## Mo3ReS8 (molybdenum rhenium sulfide) (space group P-6m2), +3% biaxial strain in the (0001) plane
r2SCAN results
remark: doubtful
density of electronic states g(E) within roughly 0.4 eV on either side of the Fermi level: 0.216 states/eV per atom
spin polarization P close to the Fermi level: 34.03 %

## KMnHfF7 (potassium manganese hafnium fluoride) (space group Cmcm)
PBE+U results
average volume per atom: 15.3 Å^3/atom

## ZrO2 (space group P42/nmc)
r2SCAN results
lowest zone-centre optic mode frequency (negative when imaginary): 101.1 1/cm
average electronic part of the relative permittivity: 5.073
zero-frequency electronic refractive index (directional average): 2.252
optical birefringence (extraordinary minus ordinary): -0.132
experimental value: electronic permittivity 4.9 (tetragonal, orientation average); ZrO2 (baddeleyite, P21/c): size of the birefringence 0.07 (greatest minus least index); ZrO2 (tetragonal, P42/nmc): refractive index 2.05 (film, visible region, approximate)

## rutile HfO2 (space group P42/mnm)
TPSS results
remark: doubtful: it includes the strain energy of another functional's geometry
relative energy (fluorite-type polymorph taken as zero): -22.13 meV atom⁻¹

## Ga2AlP3 (gallium aluminum phosphide) (space group P3m1)
HSE06@PBE results
theoretical E_g^dir: 2.623 eV

## CdHgSeTe (space group P3m1)
r2SCAN results
remark: without LO-TO splitting
maximum zone-center phonon frequency (no LO-TO splitting): 159 1/cm

## La2YLuO6 (lanthanum yttrium lutetium oxide) (space group Pm), -1.6% biaxial strain in the (100) plane
PBE results
average volume per atom: 14.8 Å^3/atom

## ordered Hf0.5Ti0.5S2 (space group P2/m)
rev-vdW-DF2 results
theoretical bandgap energy: 0.25 eV

## Zr3Nb2Cr3N8 (zirconium niobium chromium nitride) (space group Pm)
PBEsol results
magnetic moment per atom: 0.40 μB per atom

## AlGa5P6 (aluminum gallium phosphide) (space group Cm)
TPSS results
remark: doubtful: it includes the strain energy of another functional's geometry
heat of formation: -0.46 eV per atom

## NaCuSnN2 (sodium copper tin nitride) (space group P-4m2)
PET-MAD-S 1.6 (machine-learned potential) results
bulk modulus B_0: 70 GPa

## titanium orthosilicate (space group F-43m)
PBE results
unit cell dimension a: 7.951 angstrom
density: 1.849 g/cm3
mean distance to the closest neighbouring atom: 1.662 angstrom
shortest Ti–neighbor distance in the first coordination shell: 1.810 angstrom
distance from titanium to the furthest atom in its first coordination sphere: 1.810 angstrom

## InAl5Sb6 (space group P31m)
HSE06@PBE results
theoretical E_g^dir: 1.328 eV

## platinum diselenide, 2D slab, +4% uniaxial strain in its plane, at right angles to a shortest lattice vector
WC results
theoretical bandgap energy: 1.19 eV

## Ca2Zn5O7 (calcium zinc oxide) (space group R3m)
rigid-ion Morse (force field) results
average volume per atom: 13.4 Å^3/atom

## CdHg3STe3 (space group Pmm2), +2.25% uniaxial strain along [100]
PBE results
average volume per atom: 34.3 Å^3/atom